Calculated properties

## rhombohedral Lu3IrO [R-3c, no. 167]
BLYP results
remark: doubtful: it includes the strain energy of another functional's geometry
formation energy from the elements: -1.67 eV/atom

## tetragonal Ta2Co2Al [P4/mbm, no. 127]
PET-OMat-S (machine-learned potential) results
formation energy from the elements: -0.30 eV/atom

## tetragonal CaPtN [P42/mmc, no. 131]
LAK results
formation energy from the elements: -0.88 eV/atom

## tetragonal PbClI [P4/nmm, no. 129]
rev-vdW-DF2 results
formation energy from the elements: -1.12 eV/atom

## TiRhAgSn [F-43m]
r2SCAN meta-GGA results
formation energy from the elements: -0.34 eV/atom

## orthorhombic CaGa2Se2Te2 [Cccm, no. 66]
SCAN+rVV10 results
formation energy from the elements: -0.89 eV/atom

## tetragonal K2TlNbO4 [I-42m, no. 121]
SevenNet-l3i5 (machine-learned potential) results
formation energy from the elements: -1.93 eV/atom

## CaTiIrAl [P4222]
r2SCAN+rVV10 results
remark: doubtful: it includes the strain energy of another functional's geometry
formation energy from the elements: -0.38 eV/atom